Computed values

C10H24Cu2N4O8 [P-1]; r²SCAN+D3(BJ) (remark: not the ground state; doubtful: two programs disagree under rVV10); electron effective mass 5.31 electron masses
monoclinic SrTiN₂O₈ [C2/c, #15], -1.2% biaxial strain in the (100) plane; DFT (r2SCAN) (remark: doubtful); electron effective mass 3.01 electron masses
orthorhombic Sr₂Ca₂SiGe [Imma, #74]; GLLB-SC; electron effective mass 0.38 electron masses
monoclinic GaAlN₂ [Cm, #8], -2.4% biaxial strain in the (001) plane; DFT (r2SCAN); electron effective mass 0.27 electron masses
rhombohedral NaAlS₂ [R3̄m, #166], on the lattice of AgAlS2; PBEsol+U; electron effective mass 0.27 electron masses
BiSc3O6 [R-3]; rSCAN; electron effective mass 1.73 electron masses
trigonal NaLiSc₂S₄ [P3m1, #156]; MS2; electron effective mass 0.86 electron masses
triclinic C₁₈H₁₀S₄ [P1̄, #2], at 2 GPa; rVV10; electron effective mass 0.94 electron masses